A Sb_Ge center (next to 4 Sn) in tetragonal SnGe₂ [I-4m2, no. 119] (site fraction 1/20) was studied in optPBE-vdW, where its density of states within about 0.4 eV of the Fermi level equals 0.155 states/eV per atom.

Within optB88-vdW, a Cu_Ge center (next to 4 Ge, 1 Nb, 5 Si and 4 Ti) in monoclinic Ti₃NbGe₅Si₃ [P2, no. 3] (site fraction 1/15) is found to have a density of states within about 0.4 eV of the Fermi level of 0.396 states/eV per atom.

Within DFT (PBEsol), an Al_Sn center in cubic Ti₂NbSn [Fm-3m, no. 225] (site fraction 1/8) is found to have a density of states within about 0.4 eV of the Fermi level of 0.793 states/eV per atom.

A v_Y⁰ center in orthorhombic LaYNiCu [Amm2, no. 38] (supercell of 24 atoms) was studied in HSE06 hybrid DFT, where its density of states within about 0.4 eV of the Fermi level equals 0.646 states/eV per atom.

Within HSE12s, a neutral Y-on-Pb antisite in Y5NiPb3 [P63/mcm] (36-atom cell) is found to have a density of states within about 0.4 eV of the Fermi level of 0.611 states/eV per atom.

Within HSE06 hybrid DFT, a Pb_Al center in cubic triiron aluminide [Fm-3m, no. 225] (25% Pb doping) is found to have a density of states within about 0.4 eV of the Fermi level of 0.315 states/eV per atom, a spin polarisation near the Fermi level of -43.35 %, a net spin moment of the cell of 33.73 μB and a largest spin moment on one atom of 3.049 μB.

An Al_Si center (next to 6 Pt and 3 Zr) in monoclinic Zr₃Pt₄Si₄ [C2/m, no. 12] (site fraction 1/12) was studied in r2SCAN meta-GGA, where its density of states within about 0.4 eV of the Fermi level equals 0.313 states/eV per atom.

Within HSE06 hybrid DFT, tetragonal YbCr₄Al₈ [I4/mmm, no. 139] is found to have a density of states within about 0.4 eV of the Fermi level of 0.466 states/eV per atom.

RuCu4Al5 [Cm] was studied in HSE06 hybrid DFT, where its density of states within about 0.4 eV of the Fermi level equals 0.263 states/eV per atom.

A Bᵢ⁰ center in trigonal Pt₇Cu₂ [P-31m, no. 162] (supercell of 27 atoms) was studied in r2SCAN meta-GGA, where its density of states within about 0.4 eV of the Fermi level equals 0.865 states/eV per atom.

Within r2SCAN meta-GGA, WRh5 [Amm2] is found to have a density of states within about 0.4 eV of the Fermi level of 1.008 states/eV per atom.

A Ga_Ir⁰ center (site 1 of 3) in tetragonal La₂Ir₄CuGa₃ [P-4m2, no. 115] (supercell of 30 atoms) was studied in r2SCAN meta-GGA, where its density of states within about 0.4 eV of the Fermi level equals 0.449 states/eV per atom.